Computed values

Crystal; Symmetry; Theory; Theoretical VBM–CBM gap [eV]
orthorhombic CoNi3Si8; Cmmm, #65; HSE06; 0.00
Hg2Mg4S3Se3; P3m1; sX-LDA; 1.53